Computed values

Formula; Symmetry; System; Theory; Volume [Å³ per atom]
MnFeO3; R-3, no. 148; -; r2SCAN+U; 10.2
BaCuScTe3; Cmcm, no. 63; -; DFT (r2SCAN); 29.6
GdMg4Cu2Cd; Immm, no. 71; -; DFT (r2SCAN); 20.3
Mg2NCl; R-3m, no. 166; -; DFT (r2SCAN); 14.6
MgMn2Rh3O8; R-3m, no. 166; -; DFT (r2SCAN); 11.1
La3NbSb5; P-62m; no spin; DFT (r2SCAN); 28.1
Fe4Ni5Ge3; P4/mmm, no. 123; -; DFT (r2SCAN); 11.5
(SOCl2)2(Cl2); C2/m; -; r2SCAN+D4; 26.9
NaCaF3; P63/mmc, no. 194; -; hybrid DFT (HSE06); 16.6
BiCuF6; C2/m; -; DFT (r2SCAN); 13.0
Cs2Mg(TeO3)2; C2, no. 5; -; r2SCAN+rVV10; 24.0
Li9SbAs2; R-3m, no. 166; -; hybrid DFT (HSE06); 15.7